Calculated properties

## CH₃NH₂(ads) → CH₂NH₂(ads) + H(ads) on the Co(0001) surface
harmonic transition-state theory on r²SCAN+rVV10//rev-vdW-DF2 results
remark: the same calculation in rev-vdW-DF2 missed its lab check on barriers
log10 of the forward rate constant in s⁻¹ (200 °C): 3.1
log10 of the forward rate constant in s⁻¹ (300 °C): 4.8
log10 of the forward rate constant in s⁻¹ (400 °C): 5.9
log10 of the backward rate constant in s⁻¹ (300 °C, per site at unit coverages): 4.4
log10 of the reaction probability per collision from the gas (300 °C): -2.2

## Si(111), with one CH3 on each top Si atom, recoil ejection of CH3 from the surface, single trajectory, recoil energy 3.687 eV, whole CH₃ group kicked along the outward surface normal, 1 C–Si bond to the surface, group's C atom 0.40 Å below the topmost atom, 1.15 nm² cell, 0 K
r²SCAN molecular dynamics results
force pulling the CH3 back (at 8.21 fs): 2.70 eV/Å
force pulling the CH3 back (at 18.71 fs): 2.06 eV/Å
force pulling the CH3 back (at 32.21 fs): 0.90 eV/Å
force pulling the CH3 back (at 51.71 fs): 0.42 eV/Å
force pulling the CH3 back (at 77.21 fs): 0.21 eV/Å

## amorphous SiO₂ surface bearing 4.1 OH groups per nm², reaction O-H* + SiH3(NSi2H6) → O-SiH2(NSi2H6)* + H2 (first ligand exchange), 1.45 nm² simulation cell
HSE06-D3(BJ)//r²SCAN+rVV10 results
remark: r2SCAN+rVV10 missed its lab check on barriers; one patch of a glass that a learned potential made
activation barrier (from the adsorbed state): 1.61 eV
transition-state energy (relative to the separated reactants): 0.69 eV
reverse barrier (from the adsorbed products): 2.11 eV
overall barrier (largest rise from any state to a later one, desorption included): 1.61 eV

## freestanding HfO₂ membrane with (-101) faces and 8 cation layers, derived from the monoclinic P21/c polymorph, O-to-N exchange at 3:2, 1× per face per 35 Å² cell
r²SCAN+rVV10 results
remark: not checked against measurements
effective coordination number in cation layer 1 (counted from the surface, mean of both faces): 4.9
effective coordination number in cation layer 2 (counted from the surface, mean of both faces): 6.3
effective coordination number in cation layer 3 (counted from the surface, mean of both faces): 6.8
effective coordination number in cation layer 4 (counted from the surface, mean of both faces): 6.8

## PO_ads → O_ads + P_ads on the (321) surface of molybdenum
optB88-vdW//rev-vdW-DF2 results
remark: the same calculation in rev-vdW-DF2 missed its lab check
activation barrier from the adsorbed reactant: 0.01 eV

## wz-AlN:Li,P with 4.17% Li and 4.17% P as percentages of all cation sites, fully relaxed, single Al₄₄Li₂P₂N₄₈ SQS
r²SCAN+rVV10 results
remark: not checked against measurements
lattice constant a: 3.098 Å
lattice constant c: 4.965 Å

## zinc-blende GaP (F-43m), Mo on Ga's site, charge +1, 2 unpaired electrons, no free-carrier scattering, 1e20 defects/cm³
PBEsol (partly with r²SCAN force constants) + T-matrix and Boltzmann transport results
remark: the same calculation in r2SCAN missed its lab check on dopants that give free carriers; leaves out scattering by the defect's spin or reorientation; from a small supercell, whose images affect the defect strongly
lattice thermal conductivity at 300 K (with only the defect's mass change): 75.4 W/(m K)

## Cl at the coincidence interface of Cu(111) with bcc Ta(110), area per solute 0.78 nm², surface cell ratio 14:10, relative rotation 10.2°, residual Ta strain 3.1% / -2.7%
GGA-PBEsol results
remark: not checked against measurements; an idealized interface, with no sites tried inside the Ta
segregation energy from a substitutional site in bulk Cu (negative if bound) (most stable site): -1.03 eV

## F interstitial in amorphous In-Ga-Zn-O (In:Ga:Zn = 4:2:3), site of a threefold-coordinated fluoride anion at charge -1, F bound to In at 2.23 and 2.25 Å and Zn at 2.49 Å, EF at the bottom of the conduction band, ½F₂ reference
DD-PBE0 results
remark: a learned potential made the glass; not checked against measurements; one site in one model
formation energy (charge -1): -2.80 eV

## the reaction Ni(Me-amd)2* + H* → Ni(Me-amd)* + HMe-amd* on Ni-terminated δ-Ni2Si(100) (axes b < a < c), HMe-amd: N,N'-dimethylacetamidine, Me-amd: N,N'-dimethylacetamidinate
harmonic transition-state theory on RPBE//rev-vdW-DF2 results
remark: the saddle is only one stage's, and another may be higher; the barrier may be far too high, as the path may not begin at the reactant's lowest pose; DFT didn't follow the whole path
log10 of the forward rate constant in s⁻¹ (200 °C, per site at unit coverages): 5.4
log10 of the forward rate constant in s⁻¹ (300 °C, per site at unit coverages): 6.8
log10 of the forward rate constant in s⁻¹ (400 °C, per site at unit coverages): 7.7
log10 of the backward rate constant in s⁻¹ (300 °C, per site at unit coverages): 2.8

## α-quartz GeO2 (P3121), Fe on Ge's site
HSE results
distance from the Fe atom to its nearest neighbour, O (charge +1): 1.69 Å
displacement of the Fe atom from the lattice site (charge +1): 0.02 Å
distance from the Fe atom to its nearest neighbour, O (charge 0): 1.74 Å
displacement of the Fe atom from the lattice site (charge 0): 0.07 Å
distance from the Fe atom to its nearest neighbour, O (charge -1): 1.85 Å
displacement of the Fe atom from the lattice site (charge -1): 0.09 Å

## elementary step NH₂* → NH* + H* at the Al/Ir-terminated (110) surface of IrAl
optB88-vdW//rev-vdW-DF2 results
remark: the same calculation in rev-vdW-DF2 missed its lab check
activation barrier from the adsorbed reactant: 1.05 eV

## Ga/F co-doped BaTiO₃ perovskite (1 Ga replacing Ti and 1 F replacing O per 8 f.u.), stress-free monoclinic Cm phase, most stable ordering found, pseudocubic frame with a ≤ b ≤ c
GGA-PBEsol results
remark: not checked against measurements; includes local shifts around the defects
mean polar displacement of Ti along a: 0.047 Å
mean polar displacement of Ti along b: 0.047 Å
mean polar displacement of Ti along c: 0.154 Å

## transition state of the gas-phase protolysis Rh(acac)(cod) + HCOOH → Rh(HCOO)(cod) + Hacac, singlet path; Hacac: acetylacetone (enol), acac: acetylacetonate, cod: 1,5-cyclooctadiene
ωB97X-D3(BJ) results
magnitude of the imaginary frequency: 715 cm-1
total Hirshfeld charge on the first reactant's atoms: 0.10 e

## tetragonal ZrO₂ (P42/nmc) doped with nitrogen on 3.12% of the anion sites, charge-balanced by oxygen vacancies on 1.56% of the O sites, constrained to polar-phase (111) (ε_biaxial = +2%), own most stable orientation, Zr₃₂O₆₁N₂ per cell
r²SCAN+rVV10 results
remark: the tetragonal cell is distorted, and is tetragonal only on average
volume per cation site: 34.33 Å³
mean in-plane stress (positive if tensile): 3.9 GPa

## the gas-phase dissociative ionization e⁻ + SnH2(NCMe) → SnH2 + MeCN⁺ + 2 e⁻, NCMe: acetonitrile
PBE0-D3(BJ)//ωB97X-D3(BJ) results
remark: not checked against measurements
thermochemical threshold energy at 0 K: 12.42 eV

## gas-phase reaction Zn(triaz)2 → Zn(triaz) + triaz, triaz: 1,3-diisopropyltriazenido
a collision-limit estimate on ωB97M-V//PBE0-D3(BJ) results
remark: not checked against measurements
log10 of an upper bound on the high-pressure rate constant in s⁻¹ (200 °C): -18.8
log10 of an upper bound on the high-pressure rate constant in s⁻¹ (300 °C): -11.7
log10 of an upper bound on the high-pressure rate constant in s⁻¹ (400 °C): -6.7

## reaction Ru(dmbd)(CO)* → Ru(dmbd)* + CO* on Al-terminated RuAl(100), dmbd: 2,3-dimethylbutadiene
harmonic transition-state theory on optB88-vdW//rev-vdW-DF2 results
remark: the same calculation in rev-vdW-DF2 missed its lab check on barriers
log10 of the forward rate constant in s⁻¹ (200 °C): -6.8
log10 of the forward rate constant in s⁻¹ (300 °C): -3.3
log10 of the forward rate constant in s⁻¹ (400 °C): -0.9
log10 of the backward rate constant in s⁻¹ (300 °C, per site at unit coverages): 7.9

## reaction 15/4 Mo3Si(s) + Si3H8(g) → 9/4 Mo5Si3(s) + 4 H2(g)
RPBE//rev-vdW-DF2 results
remark: not checked against measurements
electronic reaction energy: -2.47 eV
reaction free energy with each gas at 1 bar (200 °C): -3.95 eV
reaction free energy with each gas at 1 bar (300 °C): -4.23 eV
reaction free energy with each gas at 1 bar (400 °C): -4.51 eV

## gaseous EtCp, name: ethylcyclopentadienyl radical
ωB97M-V without VV10//ωB97X-D3(BJ) results
dipole moment: 0.77 D

## C interstitial solute at the Sigma 3 (111) symmetric tilt grain boundary with [1-10] tilt axis in CsCl-type RhAl, 1 solute atom per 0.61 nm²
r²SCAN results
remark: not checked against measurements; the fracture surfaces are metastable
Rice-Wang change in the work of separation per solute atom (negative if embrittling) (solute at its most stable site on either fracture surface): -1.20 eV
change in the work of separation per area (solute at its most stable site on either fracture surface): -0.31 J/m²
free-surface segregation energy from an interstitial site in bulk RhAl (negative if bound) (solute at its most stable site on either fracture surface): -3.36 eV

## Sr(C5Me5)2 adsorbed on hydroxylated α-Al2O3(0001), with 15.3 bridging OH per nm², molecular adsorption, coverage 0.73 nm⁻²
r²SCAN+rVV10 results
net Bader charge on the adsorbate: 0.02 e
vacuum level shift on adsorption: -0.06 eV

## amorphous InGaZnO₄ generated with a cooling rate of 3 K/ps, O atom (bonded to 1 In and 2 Ga; 3.89 Å from the defect) at an O vacancy holding one H (charge -1; as H on metal; the missing O was bonded to 1 In, 1 Ga and 2 Zn; nearest metals Zn at 1.6 Å, Zn at 1.9 Å, Ga at 2.2 Å, In at 2.6 Å and Ga at 3.0 Å)
r²SCAN results
remark: such values missed their lab check; a learned potential made the glass; metals trap two of the electrons, and in HSE06 such forms are almost never as stable as charge +1
quadrupole coupling C_Q of ¹⁷O: 4.29 MHz
field-gradient asymmetry η: 0.77

## excess Rh atom dissolved in methylated organosilicate (SiCOH), one –CH3 per Si, charge state q = +2, electron chemical potential at midgap, average over the cells' most stable sites
DD-PBE0 on r²SCAN geometries results
remark: not checked against measurements; the glass is a bond-switching model
solution energy (against a free Rh atom): 1.15 eV